[rev-vdW-DF2] Cu(hfac)(cod) adsorbed on Al-terminated θ-CuAl2(001) precovered with 1.6 CH3CH(CH2)CH3 per nm², 1.83 nm² cell, cod: 1,5-cyclooctadiene, hfac: hexafluoroacetylacetonate (remark: the surface itself rearranges; an adsorbed state may be short-lived; it may split as it lands; the layer has a lower arrangement that the search missed): shortest interfacial Cu–Al bond, adsorbate Cu to surface Al = 2.46 Å, shortest interfacial O–Al bond, adsorbate O to surface Al = 1.78 Å, shortest interfacial C–Al bond, adsorbate C to surface Al = 2.15 Å, maximum Cu-C bond length within the adsorbate = 2.29 Å, largest C-C bond length inside the adsorbate = 1.55 Å, maximum O-C bond length within the adsorbate = 1.41 Å